Calculated properties

[LAK on r²SCAN geometries] InGaZnO4 (space group R3m) doped with 3.1×10²¹ cm⁻³ Zr on 25% of the Zn sites, crystal with Ga and Zn in separate layers, periodic array of neutral dopants, at the undoped r2SCAN lattice, no spin-orbit coupling (remark: not checked against measurements; the valence band edge is ill-defined): mean energy of the lowest Zr d level in the conduction band (above the valence band edge) = 4.76 eV, bottom of the lowest Zr d level in the conduction band (above the valence band edge) = 4.60 eV, top of the lowest Zr d level in the conduction band (above the valence band edge) = 4.80 eV, filling of the lowest Zr d level in the conduction band = 0.0 %, share on Zr of the lowest Zr d level in the conduction band = 60 %
[ωB97X-D3(BJ)] the gas-phase abstraction IrF6 + SiCl3 → IrF5 + SiCl3F (remark: a ground state's spin is unsure): reaction entropy at 298 K and 1 bar = 25.9 J/(mol K), zero-point contribution to the reaction enthalpy = -0.6 kJ/mol
[r²SCAN on r²SCAN+rVV10 geometries] (3NH2 + NH3)/AlN(0001) with one adsorbate on each top-layer Al, F atom (bonded to B; accepting 2 H bonds from N; one of 3 alike) of intact adsorbed BF3, coverage 1.00 per nm² (remark: the slab has an unscreened polarization field): Bader charge of F (ground state) = -0.85 e, Bader charge of F (with the core hole, counting its charge) = -0.02 e, adsorbate's gain of Bader electrons with the core hole (which overstates the charge transfer) = 0.14, range of the initial-state F 1s shifts over the like atoms (highest less lowest) = 0.39 eV
[r²SCAN+rVV10] clean Mo(110), surface Mo atom (bonded to 10 Mo, and to 3 C of the adsorbate; 0.1 Å above the adsorbate-free surface's top heavy atom) beside the adsorbed product of the step RuCp2 → Ru(C5H5)* + C5H5*, coverage 0.89 per nm² (remark: the product may have lower forms): shortest bond length Mo-Mo = 2.72 Å, longest bond length Mo-Mo = 3.19 Å, shortest bond length Mo-C (to the adsorbate) = 2.25 Å, longest bond length Mo-C (to the adsorbate) = 2.56 Å